DFT results

Formula & Space group & Case & Method & Remark & Specific surface energy [J/m²] & lab value \\
\hline
Ag2HgGeSe2S2 & C2 & (100) surface & r2SCAN+rVV10 & - & 0.38 & - \\
SrLaNiCu2(101) slab & Cmcm, No. 63 & ISPIN = 1 & r2SCAN & - & 0.79 & - \\
CuAlSi2N4(103) slab & I-4, No. 82 & - & r2SCAN & may be polar & 2.74 & - \\
CuBe2AlTe4(100) slab & Pmn21, No. 31 & - & r2SCAN+rVV10 & - & 0.50 & - \\
PbBi2V2MoO12 & P-4 & (001) surface & r2SCAN & - & 0.33 & - \\
Sn(PO4)F & C2/c & (011) surface & r2SCAN & - & 1.07 & - \\
KBa3SiS3(021) slab & Pban, No. 50 & - & r2SCAN & - & 0.38 & - \\
Mo4Ga2C3(0001) slab & P-6m2, No. 187 & - & r2SCAN & - & 1.54 & - \\
bismuth antimonate(010) slab & Pnna, No. 52 & - & r2SCAN & may be polar & 1.64 & - \\
ordered CaGe0.25Si0.75(001) slab & Pmm2, No. 25 & - & r2SCAN & - & 0.54 & - \\
K3NaNi4Si4O14(10-11) slab & P312, No. 149 & - & r2SCAN+U & - & 0.83 & - \\
Cu3Al2W2O12 & Pn-3 & (210) surface & r2SCAN+U & - & 1.57 & - \\
Zn3Ga24N27H2(11-20) slab & R3m, No. 160 & - & r2SCAN & - & 1.63 & - \\
Sc7Pd40AlSn8(112) slab & I4/mmm, No. 139 & - & r2SCAN & - & 1.60 & - \\
defect chalcopyrite cadmium indium telluride(103) slab & I-4, No. 82 & - & r2SCAN+rVV10 & - & 0.51 & - \\
Pt9Ge2As6(331) slab & Fm-3m, No. 225 & - & r2SCAN+rVV10 & - & 1.11 & - \\
La3Nd2Ge3(10-10) slab & P63/mcm, No. 193 & - & r2SCAN & - & 0.92 & - \\
Li2Mg2Hg3Al2S9(010) slab & Cm, No. 8 & - & r2SCAN+rVV10 & - & 0.52 & - \\
Li16Zn8Al16Se39(101) slab & P1, No. 1 & - & r2SCAN+rVV10 & - & 0.68 & - \\
Rh5Ge3(11-22) slab & P63/mcm, No. 193 & - & r2SCAN & - & 1.42 & - \\
PdRuO4(201) slab & Cmmm, No. 65 & - & r2SCAN & - & 1.24 & - \\
La6PdGa2(0001) slab & P-62m, No. 189 & - & r2SCAN & - & 0.89 & - \\
sodium(211) slab & P42/mnm, No. 136 & - & r2SCAN & - & 0.24 & Na (Im-3m): mean surface energy 0.28 J/m² \\
Zr3TiO & Pm-3m & (310) surface & r2SCAN+rVV10 & - & 2.10 & - \\